DFT results

formula	space group	case	functional	N(E) within ~0.2 eV of EF [states/eV per atom]	E(ε) − E(0) [meV atom⁻¹]	tension-positive uniaxial stress [GPa]
tetragonal CaGeN	P4/nmm, No. 129	+2% [001] uniaxial strain	HISS	0.139	5.175	5.129